Computed values

compound & space group & case & functional & calculated direct band gap [eV] \\
\hline
3R-MoS2 & R3m & sheet, 5 layers & PBE+D3(BJ) & 1.465 \\